hexagonal WN(10-10) on top of α-W(100) by r²SCAN+rVV10 -> work of separation 4.11 J m-2, shortest distance across the interface 2.01 Å, work function difference (film minus the substrate) 0.567 eV